Computed values

Within r2SCAN, a self-trapped hole in BaZnF4 [Cmc21] is found to have an E<sub>trap</sub> of 1.40 eV, an E<sub>t</sub> − E<sub>v</sub> of 3.17 eV, a structural distortion energy ΔE<sub>dist</sub> of 1.77 eV and a hopping activation energy E<sub>a</sub> of 0.38 eV.